Computed values

- CeAl2Ge2 [P-3m1], neutral Al vacancy, 30-atom cell: GGA-PBEsol density of electronic states g(E) within roughly 0.4 eV on either side of the Fermi level 1.787 states/eV per atom, spin polarization around the Fermi energy 57.62 %, net spin magnetic moment per cell 5.011 μ_B, maximum local spin moment 0.724 μ_B
- tetragonal MgCo2P2 [I4/mmm], Pd-for-Co substitution, on 1 of 10 sublattice sites: r²SCAN density of electronic states g(E) within roughly 0.4 eV on either side of the Fermi level 0.556 states/eV per atom
- orthorhombic HfZr2N [Immm], neutral Hf vacancy, 36-atom supercell: SG4 density of electronic states g(E) within roughly 0.4 eV on either side of the Fermi level 0.673 states/eV per atom
- tetragonal LuCo2Ge2 [I4/mmm], In-for-Ge substitution, on 1 of 10 sublattice sites: HSE density of electronic states g(E) within roughly 0.4 eV on either side of the Fermi level 0.255 states/eV per atom
- rhombohedral Sb [R-3m]: AM05 density of electronic states g(E) within roughly 0.4 eV on either side of the Fermi level 0.207 states/eV per atom
- trigonal Sn5C3Ge2 [P3m1], neutral Sn vacancy (site 1 of 5), 30-atom supercell: GGA-PBEsol density of electronic states g(E) within roughly 0.4 eV on either side of the Fermi level 0.260 states/eV per atom
- CsCl-type RhIn [Pm-3m], Ni-for-Rh substitution, dopant: Ni, 12.5%: HSE12s density of electronic states g(E) within roughly 0.4 eV on either side of the Fermi level 0.417 states/eV per atom
- tetragonal NiAuZn6 [P4/mmm], neutral Au vacancy, 32-atom supercell: r²SCAN density of electronic states g(E) within roughly 0.4 eV on either side of the Fermi level 0.283 states/eV per atom
- tetragonal Pd5Sn7 [I4mm]: r2SCAN+D3(BJ) density of electronic states g(E) within roughly 0.4 eV on either side of the Fermi level 0.350 states/eV per atom
- orthorhombic Ta2NbV3Ge4 [Amm2]: GGA-PBEsol density of electronic states g(E) within roughly 0.4 eV on either side of the Fermi level 0.754 states/eV per atom, excess enthalpy over a mechanical mixture of P4/mbm TaNb2Ge2 and P4/mbm TaV2Ge2 14.22 meV atom⁻¹
- Pd2Ni3GeSi3 [Amm2], neutral Ge vacancy, 36-atom cell: HISS density of electronic states g(E) within roughly 0.4 eV on either side of the Fermi level 0.260 states/eV per atom
- monoclinic YCuAl2 [C2/m], neutral Y vacancy (20-fold site), 36-atom supercell: DFT-LDA density of electronic states g(E) within roughly 0.4 eV on either side of the Fermi level 0.547 states/eV per atom
- triclinic Zn2GaMg [P-1]: N12 density of electronic states g(E) within roughly 0.4 eV on either side of the Fermi level 0.320 states/eV per atom
- damiaoite (PtIn2), Si-for-Pt substitution, dopant: Si, 25%: r²SCAN density of electronic states g(E) within roughly 0.4 eV on either side of the Fermi level 0.287 states/eV per atom
- Ta3PbS6 [P63/mcm], Sb substituting for Ta (site 1 of 2), 1 in 12: r²SCAN density of electronic states g(E) within roughly 0.4 eV on either side of the Fermi level 0.297 states/eV per atom
- La12AgAl3 [P4/mmm]: DFT-LDA density of electronic states g(E) within roughly 0.4 eV on either side of the Fermi level 1.305 states/eV per atom